Computed values

| formula | case | theory | remark | result |
|---|---|---|---|---|
| bare InAs(110) | Si atom (in C3H9Si; bonded to 3 C, and to As of the surface) of the adsorbed product of the step SiMe3(NMe2) → SiMe3* + NMe2*, coverage 0.64 per nm² | PBEsol ΔSCF on r2SCAN+rVV10 geometries | not checked against measurements; the product may have lower forms | core-level Si 2p3/2 binding-energy shift (relative to Si bonded to N and 3 C in gaseous SiMe3(NMe2)) -0.94 eV |
| clean AlN(10-10) | Si atom (in Cl3Si; bonded to 3 Cl, and to N of the surface) of the adsorbed product of the step Si2Cl6 → SiCl3* + SiCl3* (SiCl3 = trichlorosilyl), 1.08 nm⁻² coverage | PBEsol ΔSCF on r2SCAN+rVV10 geometries | not checked against measurements; the product may have lower forms | core-level Si 2p3/2 binding-energy shift (relative to Si bonded to 3 Cl and Si in gaseous Si2Cl6) -0.91 eV |
| amorphous SiO<sub>2</sub> with a surface OH density of 4.1 nm⁻² | Si atom (in a molecule with no bond to the surface; bonded to F and 3 C) of intact adsorbed SiMe3F, 0.69 nm⁻² coverage | r2SCAN ΔSCF on r2SCAN+rVV10 geometries | not checked against measurements; one small patch, and a learned potential made the glass; the surface is metastable, as it has a lower form | core-level Si 2p3/2 binding-energy shift (relative to Si bonded to F and 3 C in gaseous SiMe3F) -0.46 eV; initial-state part of the Si 2p3/2 shift (relative to Si bonded to F and 3 C in gaseous SiMe3F) 0.31 eV; final-state (screening) part of the Si 2p3/2 shift (relative to Si bonded to F and 3 C in gaseous SiMe3F) -0.77 eV |
| uncovered, distorted (100) face of TaN in its cubic phase | Si atom (bonded to 4 F, and to N and Ta of the surface) of intact adsorbed SiF4, 0.65 nm⁻² coverage | r2SCAN ΔSCF on r2SCAN+rVV10 geometries | not checked against measurements; the thin slab distorts; the surface is metastable, as it has a lower form; partly dissociated, with a bond stretched by over 18%; the slab is probably too thin, so it may be 0.4 eV off | core-level Si 2p3/2 binding-energy shift (relative to Si bonded to 4 F in gaseous SiF4, after adding the adsorbate-free surface's work function) -5.95 eV; initial-state part of the Si 2p3/2 shift (relative to Si bonded to 4 F in gaseous SiF4, after adding the adsorbate-free surface's work function) -1.87 eV; final-state (screening) part of the Si 2p3/2 shift (relative to Si bonded to 4 F in gaseous SiF4, after adding the adsorbate-free surface's work function) -4.08 eV |
| clean TiN(100) | Si atom (in C4H12NSi; bonded to 2 H and N, and to N of the surface) of the adsorbed product of the step SiH2(NEt2)2 → SiH2(NEt2)* + NEt2*, 0.86 nm⁻² coverage | RPBE ΔSCF on r2SCAN+rVV10 geometries | not checked against measurements; the program warned about the relaxation's electronic state; the product may have lower forms; the hole is probably overscreened in this small cell | core-level Si 2p3/2 binding-energy shift (relative to Si bonded to 2 H and 2 N in gaseous SiH2(NEt2)2, after adding the adsorbate-free surface's work function) -1.48 eV |
| clean CoSi<sub>2</sub>(111) surface with Si–Co–Si trilayer termination | Si atom (bonded to 3 H, and to Co and Si of the surface) of intact adsorbed SiH3, 0.91 nm⁻² coverage | RPBE ΔSCF on r2SCAN+rVV10 geometries | not checked against measurements | core-level Si 2p3/2 binding-energy shift (relative to Si bonded to 4 H in gaseous SiH4, after adding the adsorbate-free surface's work function) -2.10 eV |
| pristine molybdenum (110) substrate | Si atom (in SiH; bonded to H, and to 4 Mo of the surface) of reacted SiH3 (split into SiH (on Mo) and 2 × H (on Mo)), 0.89 nm⁻² coverage | PBEsol ΔSCF on r2SCAN+rVV10 geometries | not checked against measurements; other products may be lower | core-level Si 2p3/2 binding-energy shift (relative to Si bonded to 4 H in gaseous SiH4, after adding the adsorbate-free surface's work function) -3.58 eV |
| pristine iridium (111) substrate | Si atom (in C8H20N2Si; bonded to 2 N, and to 2 Ir of the surface) of reacted SiH2(NEt2)2 (split into C8H20N2Si (on Ir) and 2 × H (on Ir)), 0.63 nm⁻² coverage | RPBE ΔSCF on r2SCAN+rVV10 geometries | not checked against measurements; other products may be lower | core-level Si 2p3/2 binding-energy shift (relative to Si bonded to 2 H and 2 N in gaseous SiH2(NEt2)2, after adding the adsorbate-free surface's work function) -0.37 eV |
| (0001) face of wurtzite-structure ZnO after hydroxylation, carrying 5.6 OH bridges per nm² | Si atom (in ClH2Si; bonded to 2 H and Cl, and to O of the surface) of reacted SiH2Cl2 (split into ClH2Si (on O) and Cl (on Zn)), 0.92 nm⁻² coverage | PBEsol ΔSCF on r2SCAN+rVV10 geometries | not checked against measurements; the slab has an unscreened polarization field; other products may be lower | core-level Si 2p3/2 binding-energy shift (relative to Si bonded to 2 H and 2 Cl in gaseous SiH2Cl2) -3.86 eV |
| clean GaN(10-10) | Si atom (bonded to 3 Cl and Si) of intact adsorbed Si2Cl6, 1.01 nm⁻² coverage | r2SCAN ΔSCF on r2SCAN+rVV10 geometries | not checked against measurements; partly dissociated, with a bond stretched by over 18%; at best metastable, as a reacted form is lower | core-level Si 2p3/2 binding-energy shift (relative to Si bonded to 3 Cl and Si in gaseous Si2Cl6) -1.46 eV; initial-state part of the Si 2p3/2 shift (relative to Si bonded to 3 Cl and Si in gaseous Si2Cl6) -0.05 eV; final-state (screening) part of the Si 2p3/2 shift (relative to Si bonded to 3 Cl and Si in gaseous Si2Cl6) -1.41 eV |
| bare Ge(100), with buckled dimers (p(2×2)) | Si atom (in C4H13N2Si; bonded to H and 2 N, and to Ge of the surface) of the adsorbed product of the step SiH(NMe2)3 → SiH(NMe2)2* + NMe2*, coverage 0.78 per nm² | r2SCAN ΔSCF on r2SCAN+rVV10 geometries | not checked against measurements; the product may have lower forms | core-level Si 2p3/2 binding-energy shift (relative to Si bonded to H and 3 N in gaseous SiH(NMe2)3) -0.32 eV; initial-state part of the Si 2p3/2 shift (relative to Si bonded to H and 3 N in gaseous SiH(NMe2)3) 1.93 eV; final-state (screening) part of the Si 2p3/2 shift (relative to Si bonded to H and 3 N in gaseous SiH(NMe2)3) -2.25 eV |
| amorphous InGaZnO<sub>4</sub> with a surface OH density of 6.9 nm⁻² | Si atom (in C4H11O3Si; bonded to 3 O, and to O of the surface) of the adsorbed product of the step O-Si(OEt)3* + H2O → O-Si(OH)(OEt)2* + EtOH (earlier: Si(OEt)4 binds at O-H and loses OEt as EtOH), 0.86 nm⁻² coverage | HSE06 ΔSCF on r2SCAN+rVV10 geometries | not checked against measurements; one small patch, and a learned potential made the glass; the surface is metastable, as it has a lower form; the product may have lower forms | core-level Si 2p3/2 binding-energy shift (relative to Si bonded to 4 O in gaseous Si(OEt)4) -1.06 eV |
| bare monoclinic HfO2(-111) | Si atom (in Cl3Si; bonded to 3 Cl, and to Hf of the surface) of the adsorbed product of the step SiCl3* → SiCl2* + Cl* (earlier: Si2Cl6 dissociates at its bond to SiCl3; SiCl3 = trichlorosilyl), coverage 0.76 per nm² | PBEsol ΔSCF on r2SCAN+rVV10 geometries | not checked against measurements; the product may have lower forms | core-level Si 2p3/2 binding-energy shift (relative to Si bonded to 3 Cl and Si in gaseous Si2Cl6) -2.28 eV |
| bare Pd(111) | Si atom (in Cl2Si; bonded to 2 Cl, and to 3 Pd of the surface) of reacted SiH2Cl2 (split into Cl2Si (on Pd) and 2 × H (on Pd)), coverage 0.95 per nm² | RPBE ΔSCF on r2SCAN+rVV10 geometries | not checked against measurements; other products may be lower | core-level Si 2p3/2 binding-energy shift (relative to Si bonded to 2 H and 2 Cl in gaseous SiH2Cl2, after adding the adsorbate-free surface's work function) -3.03 eV |
| ZrO<sub>2</sub>(-111) (monoclinic, hydroxylated, bridging OH at 4.5 nm⁻²) | Si atom (bonded to 2 H and 2 I, and to 2 O of the surface) of intact adsorbed SiH2I2, 0.75 nm⁻² coverage | r2SCAN ΔSCF on r2SCAN+rVV10 geometries | not checked against measurements; at best metastable, as a reacted form is lower; a bond of the surface opens | core-level Si 2p3/2 binding-energy shift (relative to Si bonded to 2 H and 2 I in gaseous SiH2I2) -2.05 eV; initial-state part of the Si 2p3/2 shift (relative to Si bonded to 2 H and 2 I in gaseous SiH2I2) -0.78 eV; final-state (screening) part of the Si 2p3/2 shift (relative to Si bonded to 2 H and 2 I in gaseous SiH2I2) -1.27 eV |
| (2×2)-O/Ru(0001) (0.25 ML, hcp hollow) | Si atom (bonded to 2 H and 2 N) of intact adsorbed SiH2(NHtBu)2, 0.57 nm⁻² coverage | PBEsol ΔSCF on r2SCAN+rVV10 geometries | not checked against measurements; at best metastable, as a reacted form is lower | core-level Si 2p3/2 binding-energy shift (relative to Si bonded to 2 H and 2 N in gaseous SiH2(NHtBu)2, after adding the adsorbate-free surface's work function) -0.24 eV |